Computed values

HSE06 gives Au3AgSn3 (space group R-3) a density of states within about 0.4 eV of the Fermi level of 0.308 states/eV per atom. PBEsol gives In4Cu4BiSb3 (space group P-43m) (remark: doubtful) a density of states within about 0.4 eV of the Fermi level of 0.483 states/eV per atom. HSE06 predicts that a phosphorus-on-sulfur substitution (site 1 of 3) in Ti3InS6 (space group P-3m1) (1 in 18) has a density of states within about 0.4 eV of the Fermi level of 0.235 states/eV per atom. rVV10 predicts that Co3Te4 (space group R-3m) has a density of states within about 0.4 eV of the Fermi level of 0.899 states/eV per atom, a spin polarisation near the Fermi level of -23.67 % and a largest spin moment on one atom of 0.667 μB. r²SCAN+rVV10 gives an oxygen-on-carbon substitution (next to 6 W) in Ti2W3C2N3 (space group P3m1) (1 in 8) a density of states within about 0.4 eV of the Fermi level of 0.399 states/eV per atom, a spin polarisation near the Fermi level of -7.56 %, a net spin moment of the cell of 4.759 μB and a largest spin moment on one atom of 0.421 μB. PBEsol gives Zr7C3N4 (space group Cm) a density of states within about 0.4 eV of the Fermi level of 0.238 states/eV per atom. PBEsol gives a neutral vanadium vacancy defect in Zr2V3W (space group R-3m) (24-atom cell) a density of states within about 0.4 eV of the Fermi level of 1.341 states/eV per atom. LDA gives a neutral platinum vacancy defect (site 2 of 4) in Pt9Pd2Au (space group P4/mmm) (24-atom cell) a density of states within about 0.4 eV of the Fermi level of 1.414 states/eV per atom. r2SCAN gives AlInB4N2Sb4 (space group Cm) (remark: doubtful: the average over energy may be far from the value at the Fermi level itself, and can even change the other way) a density of states within about 0.4 eV of the Fermi level of 0.086 states/eV per atom. r2SCAN gives a neutral molybdenum vacancy defect in Nb3MoN4 (space group P-6m2) (32-atom cell) a density of states within about 0.4 eV of the Fermi level of 0.288 states/eV per atom. HSE06 predicts that Li substituting for Au (12-fold site) in Au4AgCu2 (space group Pbam) (1 in 16) has a density of states within about 0.4 eV of the Fermi level of 0.235 states/eV per atom. PBEsol gives a lithium-on-aluminum substitution in Heusler TaCo2Al (1 in 8) a density of states within about 0.4 eV of the Fermi level of 0.547 states/eV per atom, a spin polarisation near the Fermi level of 16.47 %, a net spin moment of the cell of 13.69 μB and a largest spin moment on one atom of 0.912 μB. HSE06 gives ThCr2Si2-type SrCo2Si2 a density of states within about 0.4 eV of the Fermi level of 0.230 states/eV per atom. r2SCAN gives S substituting for P (9-fold site) in MgCo6P4 (space group P-6m2) (1 in 12) a density of states within about 0.4 eV of the Fermi level of 0.555 states/eV per atom. r²SCAN+SOC gives Ca2Pt3Cu (space group R-3m) a density of states within about 0.4 eV of the Fermi level of 0.486 states/eV per atom. r²SCAN+SOC gives In substituting for Sb in Ca2Pd3Sb (space group P63/mmc) (1 in 6) a density of states within about 0.4 eV of the Fermi level of 0.457 states/eV per atom. r²SCAN+rVV10 gives TaW3SSe7 (space group Pm) a density of states within about 0.4 eV of the Fermi level of 0.252 states/eV per atom. HSE06 gives neutral yttrium on the iridium site in Y2IrRh (space group P4/mmm) (32-atom cell) a density of states within about 0.4 eV of the Fermi level of 0.358 states/eV per atom. HSE06 predicts that Sc6As3PS2 (space group P-1) has a density of states within about 0.4 eV of the Fermi level of 0.246 states/eV per atom. r2SCAN gives a nickel-on-gold substitution (site 5 of 6) in LaAu10Ag2 (space group P-1) (1 in 20) a density of states within about 0.4 eV of the Fermi level of 0.343 states/eV per atom. HSE06 predicts that Lu substituting for Mo in alpha-MoB2 (space group P6/mmm) (25% Lu) has a density of states within about 0.4 eV of the Fermi level of 0.296 states/eV per atom. optB88-vdW gives a neutral tin vacancy defect in MgPt6Sn (space group P4/mmm) (32-atom cell) a density of states within about 0.4 eV of the Fermi level of 0.722 states/eV per atom. PBEsol gives Fe3PtB4 (space group Imm2) a density of states within about 0.4 eV of the Fermi level of 0.640 states/eV per atom, a spin polarisation near the Fermi level of -55.30 % and a largest spin moment on one atom of 1.280 μB. r2SCAN gives Ti5Cu3 (space group P4/mmm) a density of states within about 0.4 eV of the Fermi level of 0.848 states/eV per atom.